Na2Fe2OSe2 in I4/mmm / PET-OMat-S (machine-learned potential) / G<sub>Hill</sub>: 27.30 GPa / E<sub>Hill</sub>: 69.33 GPa / second-order elastic constant C<sub>11</sub>: 103.6 GPa / second-order elastic constant C<sub>12</sub>: 50.38 GPa / second-order elastic constant C<sub>13</sub>: 21.93 GPa / second-order elastic constant C<sub>33</sub>: 72.46 GPa